SevenNet-l3i5 (machine-learned potential) run on L10 PdPt finished: mixing enthalpy (reference states: Pd and Pt, both in space group Fm-3m) = -39.91 meV atom⁻¹